Cu6Hg3Sb4S12 (R3): calculated and measured properties

Density
- experiment: 5.88 g/cm³ (gruzdevite, calculated from X-ray cell)
- calculated, HSE06: 5.58 g/cm³
- calculated, r2SCAN: 5.66 g/cm³